Simulation summary

PBEsol+D3(BJ) run on CsKRb2I2Br2 in I-4m2 finished: mixing energy relative to CsRb3I2Br2 and CsK3I2Br2 in the I4/mmm structure = 3.221 meV/atom